| Compound | Symmetry | Theory | Result |
|---|---|---|---|
| HfSe2 | #166 | r2SCAN+D4 | ΔHf -1.55 eV atom⁻¹ |
| BiBr | C2/m | r2SCAN+rVV10 | cell volume per atom 34.8 Å³ per atom |
| LiGeI3 | #1 | r2SCAN+rVV10 | calculated energy gap 1.79 eV |
| NbGaOCl5 | #2 | DFT-r2SCAN | ΔHf -1.66 eV atom⁻¹ |